Simulation summary

Calculations on a Zn atom (neighbours O at 1.94, 2.01 and 2.03 Å; H at 1.77 Å; nearest metal Zn at 3.10 Å; 1.77 Å from the defect) at an O vacancy holding one H (charge 0; as H on metal; the missing O was bonded to 1 Ga and 3 Zn; nearest metals Zn at 1.7 Å, Zn at 1.9 Å, Ga at 2.1 Å, Zn at 2.2 Å and In at 3.4 Å) in non-crystalline InGaZnO₄ with HSE06 on r2SCAN geometries (remark: a learned potential made the glass; it may ionize in a larger cell; this form is never the stable one in HSE06) yield a s-orbital spin population in the atom's PAW sphere of 0.006 electrons, a p-orbital spin population in the atom's PAW sphere of 0.009 electrons and a d-orbital spin population in the atom's PAW sphere of 0.008 electrons.